{"formula": "AlB2N3", "sg": "C2/m", "case": "at 1 gigapascals", "xc": "vdW-DF", "remark": "doubtful", "hole mass (harmonic mean over directions) [m_e]": 1.082}
{"formula": "XeC2O4F2", "sg": "C2/m", "case": "(100) plane strained biaxially by -4.5%, remaining dimensions unchanged", "xc": "r2SCAN+D3(BJ)", "remark": "doubtful", "hole mass (harmonic mean over directions) [m_e]": 3.949}
{"formula": "Sr2HfPtO6", "sg": "C2/m", "case": "at 5 gigapascals", "xc": "GGA-PBEsol", "remark": "doubtful", "hole mass (harmonic mean over directions) [m_e]": 3.264}
{"formula": "C18H8N4O2", "sg": "C2/m", "case": "at 2 gigapascals", "xc": "HSE06+D3", "remark": "doubtful", "hole mass (harmonic mean over directions) [m_e]": 1.653}
{"formula": "Rb2MnBr4", "sg": "Fmmm", "case": "under uniaxial strain of -2% in the [001] direction", "xc": "GGA-PBEsol", "hole mass (harmonic mean over directions) [m_e]": 1.307, "largest spin moment on one atom [μB]": 4.178, "energy relative to the unstrained cell [meV/atom]": 1.389, "uniaxial stress, positive in tension [GPa]": -0.643}
{"formula": "Mg2Cd5STe6", "sg": "Cm", "case": "+1% uniaxial strain along [010]", "xc": "GGA-PBEsol", "hole mass (harmonic mean over directions) [m_e]": 0.426, "energy relative to the unstrained cell [meV/atom]": 0.357, "uniaxial stress, positive in tension [GPa]": 0.394}
{"formula": "C10H8N6", "sg": "P21", "case": "at 0.5 gigapascals", "xc": "r2SCAN+D3(BJ)", "remark": "doubtful", "hole mass (harmonic mean over directions) [m_e]": 7.416}
{"formula": "borazine (BNH2)", "xc": "rVV10", "hole mass (harmonic mean over directions) [m_e]": 4.699}
{"formula": "Y2O2Te", "sg": "I4/mmm", "case": "(110) plane strained biaxially by +2%, remaining dimensions unchanged", "xc": "EV93", "hole mass (harmonic mean over directions) [m_e]": 0.452}
{"formula": "BaSrAl2F10", "sg": "C2", "xc": "GGA-PBEsol", "remark": "doubtful", "hole mass (harmonic mean over directions) [m_e]": 6.722}
{"formula": "Ca2ScNbO6", "sg": "P4/mmm", "xc": "GGA-PBEsol", "remark": "doubtful", "hole mass (harmonic mean over directions) [m_e]": 0.713}
{"formula": "NaInHfF6", "sg": "P312", "case": "(10-10) plane strained biaxially by +2%", "xc": "r²SCAN", "remark": "doubtful", "hole mass (harmonic mean over directions) [m_e]": 1.859}